Computed values

Within LAK on r2SCAN geometries, a Ga atom (bonded to 5 O; 2.45 Å from the defect) at interstitial H (charge -1; as a hydroxyl; nearest metals In at 2.3 Å, Ga at 2.5 Å, In at 2.5 Å, Ga at 2.8 Å and Zn at 3.0 Å) in amorphous InGaZnO4 generated with a cooling rate of 3 K/ps (remark: such values missed their lab check; a learned potential made the glass; metals trap two of the electrons, and in HSE06 such forms are almost never as stable as charge +1) is found to have a quadrupole coupling C_Q of ⁷¹Ga of 21.0 MHz.